Compound; Space group; Case; Theory; Result
ordered Hf0.25Zr0.25Ti0.5O2; C2/m; under biaxial strain of +1% in the (100) plane; r2SCAN; electron band mass 1.02 mₑ
CaV2O5 (calcium vanadium oxide); Pmmn; -; r2SCAN; max. atomic spin moment ms 1.010 Bohr magnetons